First-principles data

At the HISS level, a near-interface Mo vacancy in the amorphous SiO₂/monolayer MoS₂ stack (interface 2, 3.1 Å into the single-layer MoS₂, bonded to 6 S) (remark: one site in one model; includes a wider rearrangement of the stack; the carrier is trapped on other atoms nearby; not converged with the cell's size; the same calculation in HSE06 missed its lab check) shows a +1/0 transition energy above the valence-band top of single-layer MoS₂ of 0.22 eV and a 0/-1 transition energy above the valence-band top of single-layer MoS₂ of 0.87 eV. At the r2SCAN+rVV10 level, the O interstitial near the amorphous HfO₂/monolayer MoS₂ interface (0.1 Å into the monolayer MoS2 from interface 1, bonded to 1 S at charge 0, bonded to 1 H + 1 Hf at charge -2) (remark: one site in one model; a metastable level in HSE06; the defect moves or rebonds away from this site; the same calculation in HSE06 missed its lab check) shows a -1/-2 transition energy above the valence-band top of single-layer MoS₂ of 0.71 eV. According to TASK, a vacant O site near the amorphous Al₂O₃/monolayer MoS₂ interface (layer: amorphous Al₂O₃, distance from interface 1: 4.4 Å, bonded atoms: 3 Al) (remark: one site in one model; one charge is only metastable; includes a wider rearrangement of the stack; not converged with the cell's size; a lower structure may be missing; the same calculation in HSE06 missed its lab check) has a +2/+1 transition energy above the valence-band top of single-layer MoS₂ of 2.66 eV and a +2/0 transition energy above the valence-band top of single-layer MoS₂ of 2.61 eV.